1. the gas-phase dissociative ionization e⁻ + GeMe(OH) → GeMe + OH⁺ + 2 e⁻: CCSD(T)//ωB97X-D3(BJ) (remark: not checked against measurements) E_th (thermochemical, 0 K) 17.36 eV
2. process e⁻ + SiH2(NiPr2) → SiH2 + NiPr2⁻ (dissociative attachment, gas phase): PBE0-D3(BJ)//ωB97X-D3(BJ) (remark: not checked against measurements) E_th (thermochemical, 0 K) 2.38 eV
3. gas-phase dissociative ionization e⁻ + Ga(vinyl) → Ga⁺ + C2H3 + 2 e⁻: CCSD(T)//ωB97X-D3(BJ) (remark: not checked against measurements) E_th (thermochemical, 0 K) 9.02 eV
4. Co(CO)⁻ + F dissociation channel of electron attachment to an isolated CoF(CO) molecule: CCSD(T)//ωB97X-D3(BJ) (remark: not checked against measurements) E_th (thermochemical, 0 K) 4.60 eV
5. Ru⁻ + S channel of DEA to gaseous RuS: r²SCAN-D4//ωB97X-D3(BJ) (remark: not checked against measurements; an atom's spin-orbit lowering may be too small) E_th (thermochemical, 0 K) 3.53 eV
6. gas-phase dissociative ionization e⁻ + Al(CH2tBu)Cl2 → AlCl2 + CH2tBu⁺ (rearranged) + 2 e⁻: ωB97M-V//ωB97X-D3(BJ) (remark: not checked against measurements) E_th (thermochemical, 0 K) 9.91 eV
7. dissociative electron attachment to gas-phase MoBr2 yielding Br⁻ and MoBr: B2GP-PLYP-D3(BJ)//ωB97X-D3(BJ) (remark: not checked against measurements) E_th (thermochemical, 0 K) 0.12 eV
8. dissociative electron ionisation of an isolated CHF2CH2 molecule into C2H3F⁺, atomic fluorine and 2 outgoing electrons, parent molecule: 2,2-difluoroethyl radical: B2GP-PLYP-D3(BJ)//ωB97X-D3(BJ) (remark: not checked against measurements) E_th (thermochemical, 0 K) 12.38 eV
9. dissociative electron attachment to gas-phase SiF2ClBr yielding F⁻ and SiFClBr: B2GP-PLYP-D3(BJ)//ωB97X-D3(BJ) (remark: not checked against measurements) E_th (thermochemical, 0 K) 3.26 eV
10. the gas-phase dissociative electron attachment e⁻ + TiCl(OH)2 → Ti(OH)2 + Cl⁻: B2GP-PLYP-D3(BJ)//ωB97X-D3(BJ) (remark: not checked against measurements) E_th (thermochemical, 0 K) 1.31 eV
11. dissociative electron attachment to gas-phase ZrH2F yielding H⁻ and ZrHF: ωB97M-V//ωB97X-D3(BJ) (remark: not checked against measurements) E_th (thermochemical, 0 K) 2.42 eV
12. dissociative electron ionisation of isolated Mo(CO)(PF3) (products: Mo(PF3), CO⁺, 2 e⁻): ωB97M-V//ωB97X-D3(BJ) (remark: not checked against measurements; a ground state's spin is unsure) E_th (thermochemical, 0 K) 15.90 eV